Computed values

When a C atom (in C14H16Ru; bonded to 3 H and C; one of 2 alike) of reacted Ru(EtCp)2 (split into C14H16Ru (on Ru) and 2 × H (on Ru)) on bare Ru(0001) (coverage 0.99 per nm²) is calculated with r2SCAN ΔSCF on r2SCAN+rVV10 geometries (remark: not checked against measurements; other products may be lower), the initial-state part of the C 1s shift (relative to C bonded to 3 H and C in gaseous Ru(EtCp)2, after adding the adsorbate-free surface's work function) is 1.54 eV.

We ran r2SCAN ΔSCF on r2SCAN+rVV10 geometries on a C atom (bonded to O and Ru; one of 3 alike) of intact adsorbed tricarbonyl(2,3-dimethylbutadiene)ruthenium on hydroxylated monoclinic HfO<sub>2</sub> (-111) facet with 2.3 terminal OH and 2.3 μ-OH groups per nm² (coverage 0.76 per nm²) (remark: not checked against measurements) and found that its initial-state part of the C 1s shift (relative to C bonded to O and Ru in gaseous Ru(dmbd)(CO)3) is 1.17 eV.

We ran r2SCAN ΔSCF on r2SCAN+rVV10 geometries on a C atom (in C3CoNO4; bonded to O and Co; one of 3 alike) of reacted Co(CO)3(NO) (inserted into a surface Si-Si bond) on H-terminated Si(100)-(2×1) (one H per dimer atom) (coverage 0.85 per nm²) (remark: not checked against measurements; other products may be lower) and found that its initial-state part of the C 1s shift (relative to C bonded to O and Co in gaseous Co(CO)3(NO)) is -0.32 eV.

We ran r2SCAN ΔSCF on r2SCAN+rVV10 geometries on a C atom (bonded to 3 H and C) of intact adsorbed EtOH on clean (100) surface of TiN (coverage 0.86 per nm²) (remark: not checked against measurements) and found that its initial-state part of the C 1s shift (relative to C bonded to 3 H and C in gaseous EtOH, after adding the adsorbate-free surface's work function) is 0.58 eV.

When a C atom (bonded to 3 H and C) of intact adsorbed acetic acid on bare Ir(111) slab (coverage 0.98 per nm²) is calculated with r2SCAN ΔSCF on r2SCAN+rVV10 geometries (remark: not checked against measurements), the initial-state contribution to the C 1s core-level shift relative to C bonded to 3 H and C in gas-phase AcOH (work function of the adsorbate-free surface added) is 1.38 eV.

We ran r2SCAN ΔSCF on r2SCAN+rVV10 geometries on a C atom (bonded to 3 H and C; one of 4 alike) of intact adsorbed Si(OEt)4 on bare Mo(110) slab (coverage 0.89 per nm²) (remark: not checked against measurements; partly dissociated, with a bond stretched by over 18%) and found that its initial-state part of the C 1s shift (relative to C bonded to 3 H and C in gaseous Si(OEt)4, after adding the adsorbate-free surface's work function) is 1.43 eV.

When a C atom (in C4H13AlN; bonded to 3 H and N; one of 2 alike) of reacted AlH3(NEtMe2) (split into C4H13AlN (on Cu) and H (on Cu)) on bare Cu(111) slab (coverage 1.14 per nm²) is calculated with r2SCAN ΔSCF on r2SCAN+rVV10 geometries (remark: not checked against measurements; other products may be lower), the initial-state part of the C 1s shift (relative to C bonded to 3 H and N in gaseous AlH3(NEtMe2), after adding the adsorbate-free surface's work function) is 1.29 eV.

When a C atom (bonded to 3 H and C; one of 2 alike) of intact adsorbed HNEt2 on clean CoSi<sub>2</sub>(111) with the surface stacking sequence Si/Co/Si (coverage 0.91 per nm²) is calculated with r2SCAN ΔSCF on r2SCAN+rVV10 geometries (remark: not checked against measurements), the initial-state part of the C 1s shift (relative to C bonded to 3 H and C in gaseous HNEt2, after adding the adsorbate-free surface's work function) is 1.80 eV.

When a C atom (bonded to O and 2 C) of intact adsorbed acetone on amorphous SiO<sub>2</sub> after drying, with 1.4 free OH/nm² and exposed, strained Si centers (coverage 0.69 per nm²) is calculated with r2SCAN ΔSCF on r2SCAN+rVV10 geometries (remark: not checked against measurements; one small patch, and a learned potential made the glass; the surface is metastable, as it has a lower form; at best metastable, as a reacted form is lower), the initial-state part of the C 1s shift (relative to C bonded to O and 2 C in gaseous acetone) is 2.99 eV.

We ran r2SCAN ΔSCF on a C<sub>O</sub> center in monoclinic ZrO<sub>2</sub> (charge -2, on the O site with 4 Zr at 2.15 to 2.27 Å, atom: C with 4 Zr at 2.12 to 2.17 Å and 3 O at 2.64 to 2.73 Å, part of the defect) (remark: such values missed their lab check) and found that its initial-state C 1s binding-energy shift with respect to the C interstitial with charge +4 is -10.40 eV.

We ran r2SCAN ΔSCF on r2SCAN+rVV10 geometries on a C atom (in C2H3O2; bonded to 3 H and C) of reacted acetic acid (split into C2H3O2 (on La) and H (on O)) on adsorbate-free hexagonal La<sub>2</sub>O<sub>3</sub>(0001) (coverage 0.83 per nm²) (remark: not checked against measurements; other products may be lower) and found that its initial-state contribution to the C 1s core-level shift relative to C bonded to 3 H and C in gas-phase AcOH is -0.12 eV.

We ran PBEsol ΔSCF on HSE06 geometries on a C atom (bonded to 1 H at 1.11 Å and 3 Si at 1.82 to 1.86 Å; bonded to the added H; 1.4 Å into the 4H-SiC from the interface at the Si face (0001) of 4H-SiC) at a regular C-C bond with added H (charge 0; spin moment 1 μB; 1.0 Å into the 4H-SiC from the interface at the Si face (0001) of 4H-SiC) in a stack of SiO<sub>2</sub>/4H-SiC (polar faces, model 4) (remark: atoms' shifts narrowly missed their lab check; one small model of the interface; the passivant doesn't stay bonded at the defect; the named bond stays whole, and another breaks) and found that its initial-state component of the C 1s binding-energy shift, referenced to the average peak position inside pristine 4H-SiC is -0.71 eV and its screening contribution to the C 1s binding-energy shift, referenced to the average peak position inside the 4H-SiC without the defect is 0.32 eV.